First-principles data

Calculations on the reaction Ru(CH2CHCHCH2)(PhEt)* + O* → Ru(PhEt)* + CH2CHCHCH2O* on Ru(10-11) (PhEt: ethylbenzene) with r²SCAN+rVV10//rev-vdW-DF2 (remark: the same calculation in rev-vdW-DF2 missed its lab check; an adsorbate's ring lies on the surface, and has nearly left its metal; the barrier may be far too high, as the path may not begin at the reactant's lowest pose; an earlier saddle may be higher) yield an activation energy E_a (reference: reactants adsorbed separately) of 2.42 eV. Calculations on an O atom (of a hydroxyl; neighbours Ga at 1.96 Å (which has 5 O), Zn at 2.00 Å (4 O); H at 0.976 Å; 0.98 Å from the defect) at interstitial H (charge +1; as a hydroxyl; nearest metals Ga at 2.4 Å, Zn at 2.6 Å, Zn at 2.6 Å, Ga at 2.8 Å and Zn at 3.1 Å) in amorphous InGaZnO_x (In/Ga/Zn molar ratio 1/3/6) with LAK with a full core hole on r²SCAN geometries (remark: such values missed their lab check; a learned potential made the glass) yield a shift in the O K-edge absorption threshold with respect to the same atom without the defect of 2.04 eV and a shift in the center of gravity of the O K-edge absorption relative to the same atom without the defect of 1.07 eV. Calculations on vacancy-mediated migration of Zn in Ru2Al3 [I4/mmm] (substitutional on the Al site, paired with an Al vacancy, chemical potentials limited by the elemental phases or spontaneous vacancy formation, competing compounds neglected) with r2SCAN (remark: this method missed its lab check; an upper bound; diffusion in real samples may be far faster) yield an E_a for diffusion, equilibrium c_v, Ru-rich of 2.92 eV and an E_a for diffusion, equilibrium c_v, Al-rich of 4.19 eV. Calculations on the gas-phase CrO2Cl2 + SiCl3 abstraction product complex before separation into CrO2Cl and SiCl4 (doublet state) with ωB97M-V//ωB97X-D3(BJ) (remark: not checked against measurements) yield a ΔH(298 K) relative to separated reactants of -254.0 kJ/mol. With PBEsol, we obtain for B-steps, running along a close-packed direction with triangular microfacets, on the (111) surface of platinum [Fm-3m] (stepped (331) face without reconstruction, monolayer steps, 5.6 Å terrace width, 7-coordinate Pt atom counting bonds up to 3.32 Å) an outward displacement from the bulk position normal to the vicinal surface of -0.17 Å, an average change from bulk in the lengths of bonds to neighboring atoms of -2.7 % and a mean energy of the filled d states (E_F set to zero) of -2.68 eV. With LAK on r²SCAN geometries, we obtain for an O atom (bonded to 3 In and 1 Zn; 2.70 Å from the defect) at interstitial H (charge +1; as a hydroxyl; nearest metals In at 2.6 Å, Ga at 2.7 Å, In at 2.7 Å, In at 2.8 Å and In at 2.8 Å) in amorphous InGaZnO_x (In/Ga/Zn molar ratio 3/1/1) (remark: such values missed their lab check; a learned potential made the glass) a C_Q (e²qQ/h) of ¹⁷O of -2.68 MHz. Calculations on the etch step (*Si)2(*SiCl)CCl → the surface without it + CCl2(g) (CCl2 leaving, with its neighbour's Cl; C in place of the reacting Si atom) on Si(100)-(2×1), with one Cl on each dimer atom (1.18 nm² cell) with r²SCAN+rVV10 (remark: this method missed its lab check on barriers; a spin crossing wasn't calculated; for the first to leave a perfect terrace; the products lie above the transition state; the saddle covers only part of the step) yield an E_act of 5.01 eV. With r2SCAN, we obtain for an O atom (bonded to 2 In and 1 Ga at 1.82 to 2.25 Å) in a-In-Ga-O (cation ratio In:Ga = 2:1) (defect-free quenched configuration #6) (remark: such values missed their lab check; a learned potential made the glass) a C_Q (e²qQ/h) of ¹⁷O of 5.31 MHz and an asymmetry η_Q of the quadrupole coupling tensor of 0.85.